Compound	System	Theory	Remark	Interstitial-solute segregation energy to the Ir fracture surface from bulk iridium (negative for favorable segregation) [eV]
boron segregated at the Ir(111)∥TiN(001) coincidence interface	areal solute density 1/1.02 nm⁻², commensurate 16:11 surface cells, θ = 4.3°, ε(TiN) = 3.6%, 0.3%	r2SCAN	not checked against measurements; an idealized interface, with no sites tried inside the TiN	-1.36